{"formula": "ZrO2(-111) (monoclinic, clean surface)", "case": "gain peak (mostly the umbrella of CH3 bonded to Si) in the infrared difference spectrum (after less before, reacting groups only, field normal to the surface, 20 cm-1 line width) of the step SiMe3(NMe2) → SiMe3* + NMe2*, cell area 1.3 nm²", "xc": "r2SCAN+rVV10", "remark": "not checked against measurements; the product may have lower forms", "infrared intensity gained (per cell, as that of one line of the same height) [km/mol]": 13}
{"formula": "hydroxylated α-cristobalite SiO2(101) (single silanols, 4.9 OH/nm²)", "case": "gain peak (mostly the O-H stretch of hydrogen-bonded OH bonded to Si) in the infrared difference spectrum (after less before, reacting groups only, field normal to the surface, 20 cm-1 line width) of the step O-H* + SiMe3(NEt2) → O-SiMe2(NEt2)* + CH4, cell area 1.6 nm²", "xc": "r2SCAN+rVV10", "remark": "not checked against measurements; the product may have lower forms", "infrared intensity gained (per cell, as that of one line of the same height) [km/mol]": 1100}
{"formula": "silicon (001) (clean, 2x1 reconstruction)", "case": "gain peak (mostly the antisymmetric C-H stretch of CH3 bonded to Ge) in the infrared difference spectrum (after less before, reacting groups only, field normal to the surface, 20 cm-1 line width) of the step GeH3CH3(g) → GeH2CH3* + H* (at the two atoms of one dimer (bare Si and bare Si)), cell area 2.4 nm²", "xc": "r2SCAN+rVV10", "remark": "not checked against measurements; the product may have lower forms", "infrared intensity gained (per cell, as that of one line of the same height) [km/mol]": 2.6}
{"formula": "bare monoclinic HfO2(-111)", "case": "gain peak (mostly the Mo-O stretch of O bonded to Mo) in the infrared difference spectrum (after less before, reacting groups only, field normal to the surface, 20 cm-1 line width) of the step MoF6 → MoF5* + F*, 1.3 nm² cell", "xc": "r2SCAN+rVV10", "remark": "not checked against measurements; other bonds also changed, which the equation doesn't show; the product may have lower forms", "infrared intensity gained (per cell, as that of one line of the same height) [km/mol]": 7.1}
{"formula": "bare buckled-dimer Ge(100)-p(2×2) surface", "case": "gain peak (mostly the symmetric C-H stretch of CH3 bonded to N; the lower in wavenumber of 2 such) in the infrared difference spectrum (after less before, reacting groups only, field normal to the surface, 20 cm-1 line width) of the step Hf(NEtMe)4 → Hf(NEtMe)3* + NEtMe*, cell area 1.3 nm²", "xc": "r2SCAN+rVV10", "remark": "not checked against measurements; the product may have lower forms", "infrared intensity gained (per cell, as that of one line of the same height) [km/mol]": 69}
{"formula": "AlN(10-10) with all Al on-top sites singly occupied by NH2 and all N on-top sites by H", "case": "gain peak (mostly the symmetric N-H stretch of hydrogen-bonded NH2 bonded to Al) in the infrared difference spectrum (after less before, reacting groups only, field normal to the surface, 20 cm-1 line width) of the step N-H* + N-Hf(NH2)3* → (N)2Hf(NH2)2* + NH3 (earlier: HfCl4 binds at N-H and loses Cl as HCl, then NH3 replaces the grafted group's Cl with NH2, releasing HCl (three times)), cell area 0.9 nm²", "xc": "r2SCAN+rVV10", "remark": "not checked against measurements; the product may have lower forms", "infrared intensity gained (per cell, as that of one line of the same height) [km/mol]": 14}
{"formula": "hydroxylated α-Al2O3(0001) with a bridging OH density of 15.3 nm⁻²", "case": "gain peak (mostly the O-H stretch of OH bonded to two Al) in the infrared difference spectrum (after less before, reacting groups only, field normal to the surface, 20 cm-1 line width) of the step O-H* + (O)2HfCl2* → (O)3HfCl* + HCl (earlier: HfCl4 binds at O-H and loses Cl as HCl, then the grafted group loses Cl as HCl to another O-H), cell area 1.4 nm²", "xc": "r2SCAN+rVV10", "remark": "not checked against measurements; the product may have lower forms", "infrared intensity gained (per cell, as that of one line of the same height) [km/mol]": 16}
{"formula": "bare Mo(110) surface", "case": "gain peak (mostly the C-O stretch of O bonded to C and two Mo; the higher in wavenumber of 2 such) in the infrared difference spectrum (after less before, reacting groups only, field normal to the surface, 20 cm-1 line width) of the step W(CO)6 → W(CO)5* + CO*, cell area 1.1 nm²", "xc": "r2SCAN+rVV10", "remark": "not checked against measurements; the product may have lower forms", "infrared intensity gained (per cell, as that of one line of the same height) [km/mol]": 15}
{"formula": "bare Ir(111) surface", "case": "gain peak (mostly the antisymmetric C-H stretch of CH3 bonded to C) in the infrared difference spectrum (after less before, reacting groups only, field normal to the surface, 20 cm-1 line width) of the step Ru(EtCp)2 → C14H17Ru* + H* (Ru(EtCp)2 dissociates at a C-H bond of an ethyl's CH3), cell area 1.0 nm²", "xc": "r2SCAN+rVV10", "remark": "not checked against measurements; the product may have lower forms", "infrared intensity gained (per cell, as that of one line of the same height) [km/mol]": 6.2}
{"formula": "Ru(0001), with a quarter layer of O in hcp hollows (2×2)", "case": "gain peak (mostly the antisymmetric C-H stretch of CH3 bonded to N; the lower in wavenumber of 2 such) in the infrared difference spectrum (after less before, reacting groups only, field normal to the surface, 20 cm-1 line width) of the step Ti(NMe2)4 → Ti(NMe2)3* + NMe2*, 1.0 nm² cell", "xc": "r2SCAN+rVV10", "remark": "not checked against measurements; the product may have lower forms", "infrared intensity gained (per cell, as that of one line of the same height) [km/mol]": 5.8}
{"formula": "hydroxylated hexagonal La2O3(0001) surface with 10.0 OH/nm²", "case": "gain peak (mostly the O-H stretch of weakly hydrogen-bonded OH bonded to three La) in the infrared difference spectrum (after less before, reacting groups only, field normal to the surface, 20 cm-1 line width) of the step O-H* + MoO2Cl2 → O-MoO2Cl* + HCl, cell area 1.2 nm²", "xc": "r2SCAN+rVV10", "remark": "not checked against measurements; one of several forms of this termination; the product may have lower forms", "infrared intensity gained (per cell, as that of one line of the same height) [km/mol]": 32}
{"formula": "amorphous InGaZnO4 with 6.9 OH per nm²", "case": "gain peak (mostly the umbrella of CH3 bonded to Si) in the infrared difference spectrum (after less before, reacting groups only, field normal to the surface, 20 cm-1 line width) of the step O-H* + SiMe3(NMe2) → O-SiMe3* + HNMe2, 1.2 nm² cell", "xc": "r2SCAN+rVV10", "remark": "not checked against measurements; one small patch, and a learned potential made the glass; the product may have lower forms", "infrared intensity gained (per cell, as that of one line of the same height) [km/mol]": 24}
{"formula": "β-Si3N4(0001) (NH2: 6.0 nm⁻², NH: 6.0 nm⁻²)", "case": "gain peak (mostly the bend of NH bonded to two Si) in the infrared difference spectrum (after less before, reacting groups only, field normal to the surface, 20 cm-1 line width) of the step N-H* + SiPh(OMe)3 → N-SiPh(OMe)2* + MeOH, cell area 1.5 nm²", "xc": "r2SCAN+rVV10", "remark": "not checked against measurements; the product may have lower forms", "infrared intensity gained (per cell, as that of one line of the same height) [km/mol]": 99}
{"formula": "2×1-reconstructed (001) face of Si0.75Ge0.25 otherwise covered with hydrogen", "case": "gain peak (mostly the symmetric Si-H stretch of SiH3 bonded to Si) in the infrared difference spectrum (after less before, reacting groups only, field normal to the surface, 20 cm-1 line width) of the step Si2H6(g) → SiH3* + SiH3* (at the two atoms of one dimer (bare Si and bare Si)), cell area 2.4 nm²", "xc": "r2SCAN+rVV10", "remark": "not checked against measurements; the product may have lower forms", "infrared intensity gained (per cell, as that of one line of the same height) [km/mol]": 40}